Within HSE06 ΔSCF, a Hf atom (bonded to 6 O at 2.08 to 2.76 Å and 1 Al at 3.09 Å; 2.1 Å from the defect's centre; 0.4 Å into the amorphous HfO2 from the interface) at an O vacancy (charge -2; 0.5 Å into the amorphous Al2O3 from the interface) in a stack of amorphous Al2O3 with an amorphous HfO2 overlayer (remark: atoms' shifts narrowly missed their lab check; one small model of the interface; the frozen core made Hf's shifts 21% too large in test molecules) is found to have a hafnium 4f binding energy minus its average over the interior of the amorphous HfO2 lacking the defect of -1.48 eV.
Within r²SCAN ΔSCF, the complex formed by nitrogen incorporated on the oxygen sublattice and an oxygen-site vacancy (N_O–V_O) in monoclinic Hf1 O4 Zr1 (Pc, monoclinic) (polar orthorhombic phase, Hf and Zr in alternate (001) planes, charge +3, on the O site with 2 Hf at 2.04 to 2.14 Å and 1 Zr at 2.17 Å and the O site with 2 Zr at 2.03 to 2.16 Å and 1 Hf at 2.13 Å, atom: Hf with 5 O at 2.05 to 2.10 Å and 1 N at 2.17 Å, 2.2 Å from the defect) (remark: such values missed their lab check, which had only other elements; the frozen core may make Hf's shifts 10 to 20% too large) is found to have a ΔBE(Hf 4f) vs. defect-free bulk of 0.27 eV, an initial-state term of ΔEB(Hf 4f) (defective minus perfect crystal) of 0.32 eV and a core-hole screening component of the hafnium 4f XPS chemical shift vs. the defect-free crystal of -0.05 eV.
Within HSE06 ΔSCF on r²SCAN geometries, the complex formed by hydrogen in an interstitial position and hydrogen in an interstitial position (H_i–H_i) in baddeleyite-type HfO2 (charge 0, atom: Hf with 2 H at 2.03 to 2.09 Å and 7 O at 2.07 to 2.25 Å, 2.0 Å from the defect) (remark: such values missed their lab check, which had only other elements; the frozen core may make Hf's shifts 10 to 20% too large) is found to have a ΔBE(Hf 4f) vs. defect-free bulk of -0.01 eV.
Within r²SCAN ΔSCF on HSE06 geometries, a Hf atom (bonded to 5 O at 2.04 to 2.17 Å and 1 Si at 2.79 Å; 2.1 Å from the defect's centre; 1.2 Å into the monoclinic HfO2 from the interface) at an O vacancy (charge 0; 0.5 Å into the monoclinic HfO2 from the interface) in a stack of amorphous SiO2 with a monoclinic HfO2(001) overlayer (remark: atoms' shifts narrowly missed their lab check; one small model of the interface; the frozen core made Hf's shifts 21% too large in test molecules) is found to have a Hf 4f core-electron binding energy (CEBE) minus its mean inside the monoclinic HfO2 without the defect of 0.08 eV.
Within r²SCAN ΔSCF on HSE06 geometries, a Hf atom (bonded to 7 O at 2.10 to 2.31 Å; 3.0 Å into the amorphous Hf0.5Zr0.5O2 from the interface) in a stack of amorphous SiO2 with an amorphous Hf0.5Zr0.5O2 overlayer (remark: atoms' shifts narrowly missed their lab check; one small model of the interface; the frozen core made Hf's shifts 21% too large in test molecules) is found to have a core-level shift (CLS) of Hf 4f from its mean binding energy at interior sites of the amorphous Hf0.5Zr0.5O2 of 0.26 eV.
A Hf atom (bonded to 1 N at 1.99 Å and 5 O at 2.04 to 2.36 Å; bonded to the added N; 3.0 Å into the monoclinic HfO2(010) from the electrode's outer plane) at interstitial N (1.7 Å into the monoclinic HfO2(010) from the electrode's outer plane) in a stack of monoclinic HfO2(010) between TiN(001) electrodes with 3.7 more O per nm² was studied in r²SCAN ΔSCF (remark: atoms' shifts narrowly missed their lab check; one small model of the interface; includes a wider rearrangement of the stack; the frozen core made Hf's shifts 21% too large in test molecules), where its Hf 4f core-level shift (CLS) referenced to the same atom in the defect-free cell equals -1.05 eV.
Within r²SCAN ΔSCF, a Hf atom (bonded to 7 O at 2.07 to 2.37 Å; 5.5 Å into the amorphous HfO2 from the electrode's outer plane) in a stack of metal-insulator-metal structure with Pt(111) electrodes and an amorphous HfO2 dielectric (remark: atoms' shifts narrowly missed their lab check; one small model of the interface; the stack has a lower, rebuilt form; the shift's zero is unsure by a few tenths of an eV; the frozen core made Hf's shifts 21% too large in test molecules) is found to have an EB − ⟨EB⟩ for Hf 4f (average taken in amorphous HfO2, 3–5.5 Å from the metal) of 0.21 eV.
A Hf atom (bonded to 6 O at 2.01 to 2.20 Å; 5.8 Å into the amorphous HfO2 from the interface) in a stack of HfO2/In-terminated InP(001) was studied in r²SCAN ΔSCF on HSE06 geometries (remark: atoms' shifts narrowly missed their lab check; one small model of the interface; the frozen core made Hf's shifts 21% too large in test molecules), where its core-level shift (CLS) of Hf 4f from its mean binding energy at interior sites of the amorphous HfO2 equals 0.01 eV.
Within r²SCAN ΔSCF on HSE06+D3(BJ) geometries, a Hf atom (bonded to 5 O at 1.93 to 2.13 Å; 2.6 Å from the defect's centre; 2.2 Å into the amorphous HfO2 from the interface) at an O vacancy (charge +2; 2.1 Å into the amorphous HfO2 from the interface) in a stack of monolayer MoS2 capped with amorphous HfO2 (remark: atoms' shifts narrowly missed their lab check; one small model of the interface; the frozen core made Hf's shifts 21% too large in test molecules) is found to have a hafnium 4f binding energy minus its average over the interior of the amorphous HfO2 lacking the defect of 0.20 eV.
A Hf atom (bonded to 6 O at 1.98 to 2.16 Å; 1.9 Å into the amorphous HfO2 from the interface) in a stack of HfO2/Ga-terminated GaAs(001) was studied in PBEsol ΔSCF on HSE06 geometries (remark: atoms' shifts narrowly missed their lab check; one small model of the interface; the frozen core made Hf's shifts 21% too large in test molecules), where its core-level shift (CLS) of Hf 4f from its mean binding energy at interior sites of the amorphous HfO2 equals -0.36 eV, its initial-state contribution to the Hf 4f core-level shift relative to the mean line inside the amorphous HfO2 equals -0.27 eV and its final-state contribution to the Hf 4f core-level shift relative to the mean line inside the amorphous HfO2 equals -0.09 eV.